BaMgLi2V2O8 (space group P-3) was studied in r2SCAN+D3(BJ)-ATM, where its CBM effective mass equals 4.54 m_0.